First-principles data

Within transition-state theory on rev-vdW-DF2//r2SCAN+rVV10, the reaction Mo(PhEt)2 → Mo(PhEt)* + PhEt (Mo(PhEt)2 = bis(ethylbenzene)molybdenum) on TiN(111) terminated by a full O overlayer where the next N plane would sit, with one H per three O (1.62 nm² supercell, gas pressure 10 Pa) (remark: this method missed its lab check on sticking probabilities; from a constrained structure, not a true saddle; its electronic state is in doubt; with estimated vibrations) is found to have a log10 of the first-order rate constant for reaction of the adsorbed species, in s⁻¹, at 250 °C of -14.7.
The reaction HfCl4 → HfCl3* + Cl* at a full inhibitor layer of pinacolborane (bound by HBpin + H* → BC6H12O2* + H2; 3.3 per nm²) on amorphous HfO2 with 6.7 OH per nm² (1.19 nm² cell, gas at 10 Pa) was studied in transition-state theory on ωB97M-V//r2SCAN+rVV10 (remark: not checked against measurements; from a constrained structure, not a true saddle; one patch of a glass that a learned potential made; the top may be a constrained point on the way into the layer; with estimated vibrations), where its log10 of the first-order rate constant for reaction of the adsorbed species, in s⁻¹, at 250 °C equals -18.7.
Within transition-state theory on optB88-vdW//r2SCAN+rVV10, the reaction [C2H3O2]* + Hf(MeCp)2Me2 → Me* + [C2H3O2]Hf(MeCp)2Me* (Hf(MeCp)2Me2 = dimethylbis(methylcyclopentadienyl)hafnium) at a full inhibitor layer of acetic acid (bound by AcOH → C2H3O2* + ½ H2; 7.4 per nm²), less one molecule per cell, on clean W(110) surface (1.48 nm² supercell, gas pressure 10 Pa) (remark: not checked against measurements; from a constrained structure, not a true saddle; its electronic state is in doubt; with estimated vibrations) is found to have a log10 of the first-order rate constant for reaction of the adsorbed species, in s⁻¹, at 250 °C of -28.2.
Within transition-state theory on rev-vdW-DF2//r2SCAN+rVV10, the reaction RuCp2 → Ru(C5H5)* + C5H5* (opening one of the surface's Si-O bonds; RuCp2 = bis(cyclopentadienyl)ruthenium) on Cl-terminated α-cristobalite SiO2(101) (4.9 Cl/nm²) (1.63 nm² supercell, gas pressure 10 Pa) (remark: this method missed its lab check on sticking probabilities; other bonds change too; with estimated vibrations) is found to have a log10 of the first-order rate constant for reaction of the adsorbed species, in s⁻¹, at 250 °C of -44.3.
Within transition-state theory on rev-vdW-DF2//r2SCAN+rVV10, the reaction Hf(NMe2)4 → C8H23HfN4* + H* (by C-H scission; Hf(NMe2)4 = tetrakis(dimethylamido)hafnium) at a full inhibitor layer of butanethiol (bound by BuSH → C4H9S* + ½ H2; 5.9 per nm²) on clean Cu(100) surface (1.01 nm² supercell, gas pressure 10 Pa) (remark: not checked against measurements; a surface atom is drawn up, over an unknown barrier; from a constrained structure, not a true saddle; with estimated vibrations) is found to have a log10 of the first-order rate constant for reaction of the adsorbed species, in s⁻¹, at 250 °C of -29.7.
Within transition-state theory on optB88-vdW//r2SCAN+rVV10, the reaction [C6H6N]H* + Ru(EtCp)2 → [C6H6N]Ru(EtCp)* + EtCpH (Ru(EtCp)2 = bis(ethylcyclopentadienyl)ruthenium) at a full inhibitor layer of aniline (bound by aniline → C6H6N* + ½ H2; 4.0 per nm²) on Ru(0001), with a quarter layer of O in hcp hollows (2×2) (1.76 nm² cell, gas at 10 Pa) (remark: not checked against measurements; from a constrained structure, not a true saddle; with estimated vibrations) is found to have a log10 of the first-order rate constant for reaction of the adsorbed species, in s⁻¹, at 250 °C of -35.7.